Computed values

protactinium antimonide (PaSb) in Fm-3m by GGA-PBEsol -> net moment 0.00 μB per atom
LaSeBr in Pca2$_{1}$ by r²SCAN+rVV10 -> lattice thermal conductivity in its worst direction at 300 K by the Boltzmann equation in r2SCAN 0.89 W/(m K), share of the lattice thermal conductivity that is tunnelling between modes in r2SCAN with dispersion forces at 300 K 12 %, mean width of the phonons, as a share of their frequency, in r2SCAN with dispersion forces at 300 K 2.5 %, ratio of the best direction's lattice thermal conductivity to the worst's at 300 K by the Boltzmann equation in r2SCAN 1.76, free path beyond which half of the heat is carried at 300 K by the Boltzmann equation in r2SCAN 9.7 nm, mean lattice thermal conductivity with one isotope of each element at 300 K by the Boltzmann equation in r2SCAN 1.28 W/(m K)
zirconium ditelluride in Fd-3m by r²SCAN -> net moment 0.00 μB per atom
platinum nickel germanide (Pt$_{2}$NiGe) in Fmmm by r²SCAN -> density 15.60 g/cm³, energy above competing phases 16 meV/atom, cohesive energy 5.29 eV/atom, states at Fermi level 0.25 per eV per atom